- barium iron silicide BaFeSi in P2$_{1}$/m: r2SCAN meta-GGA formation energy per atom -0.24 eV per atom
- bismuth iron chromium oxide Bi$_{2}$FeCrO$_{6}$ in R3: r²SCAN+U formation energy per atom -1.69 eV per atom
- La2VMoO6 in P21/c: r²SCAN+U formation energy per atom -3.10 eV per atom
- F2 H5 P1 in P1: r²SCAN+D4 formation energy per atom -0.83 eV per atom
- dysprosium aluminum germanide Dy$_{2}$AlGe$_{2}$ in P4/mbm: r2SCAN meta-GGA formation energy per atom -0.81 eV per atom
- thallium osmium oxide TlOs$_{3}$O$_{9}$ in P6mm: r2SCAN meta-GGA formation energy per atom -1.11 eV per atom
- C$_{3}$H$_{6}$PN in P1: r²SCAN+D4 formation energy per atom -0.01 eV per atom
- KAuO2 in Pmmm: rev-vdW-DF2 formation energy per atom -0.91 eV per atom
- Cs$_{2}$(OH)$_{2}$·H$_{2}$O in C2: r2SCAN meta-GGA formation energy per atom -1.32 eV per atom
- Fr2 Ge1 Hg1 Te4 in I$\bar{4}$2m: r²SCAN+rVV10 formation energy per atom -0.62 eV per atom
- C6 Cd1 Cu2 K2 N6 in C2/m: DFT (PBEsol) formation energy per atom 0.21 eV per atom
- Fe1 O8 S2 Tl1 in P$\bar{3}$: r2SCAN meta-GGA formation energy per atom -1.50 eV per atom